Calculated properties

formula; symmetry; system; method; remark; result
In5AlAs3P3; P3m1; -; r2SCAN; -; volume per atom 26.1 Å3/atom
monoclinic Bi4SeTe5; C2/m; -; HSE06; -; formation energy per atom -0.19 eV/atom
tetragonal Fe2SiGe; P4/mmm; -; vdW-DF3-opt1; -; lowest optical phonon frequency at Γ (imaginary shown as negative) 185.5 cm^-1
monoclinic PbCd3TeSSe2; Cm; -; r2SCAN; -; "density ρ 5.839 g/cm³; average nearest-neighbor distance 2.665 Å; unit-cell edge length a 8.563 Å; unit cell dimension b 9.024 Å; c-axis length 6.391 Å; β (conventional cell) 96.85 °"
rhombohedral NaIrSe2; R-3m; -; PET-OMat-S+D3(BJ) (machine-learned potential); without LO-TO splitting; maximum zone-center phonon frequency (no LO-TO splitting) 219 cm^-1
CsLiNiF6; P312; -; HSE06; -; formation energy per atom -2.32 eV/atom
rhombohedral In2Ga3P3Bi2; R3m; at the lattice parameters of In2Ga3As3Bi2; PBEsol; without LO-TO splitting; maximum zone-center phonon frequency (no LO-TO splitting) 319 cm^-1
tetragonal In2Ga2BAs5; I-4m2; -; HISS; -; volume per atom 22.5 Å3/atom